Within r²SCAN + T-matrix and Boltzmann transport, C-site Al in 4H-SiC in P63mc (4H, C(h) site, charge state +1, 2 unpaired electrons, free-carrier scattering neglected, defect concentration 1×10²⁰ cm⁻³, directionally averaged) (remark: this method missed its lab check on dopants that give free carriers; the defect's scattering is probably a little low; leaves out scattering by the defect's spin or reorientation) is found to have a relative reduction in κph (300 K) of 63 % and an additional thermal resistivity at 300 K of 3.9 m K/kW.
A substitutional Se dopant in diamond (C) (1×10²⁰ cm⁻³ of defects in the +2 charge state, neglecting phonon-carrier scattering) was studied in HSE06 (partly with r²SCAN force constants) + T-matrix and Boltzmann transport (remark: the same calculation in r2SCAN missed its lab check on dopants that give free carriers; from a small supercell, whose images affect the defect strongly), where its relative reduction in κph (300 K) equals 76 % and its additional thermal resistivity at 300 K equals 1.2 m K/kW.